A (010)-oriented surface of calcium diantimonide (CaSb₂) in P2₁/m, #11 (10.7 Å thick film) was studied in PBE, where its E_vac − E_F equals 3.99 eV. A sheet of SnSb2Se2Te2 in R3m (1 layer) was studied in HSE06 (remark: doubtful), where its ionization potential equals 5.24 eV.